DFT results

compound & symmetry & system & method & remark & isotropic ⁷⁵As hyperfine coupling a [MHz] & axial ⁷⁵As hyperfine coupling b (A∥ = a + 2b) [MHz] \\
\hline
zinc-blende GaAs & F-43m & Be on Ga's site next to O on As's site, charge -1, spin 1/2, about Cs symmetry, nucleus: As with 4 Ga at 2.44 to 2.46 Å, 2.46 Å from the atom with the most spin & r2SCAN on HSE06 geometries & this charge is never the stable one; the isotropic part lacks core polarization; in a test radical the isotropic part was over 25% off the all-electron value & 103 & 18.7 \\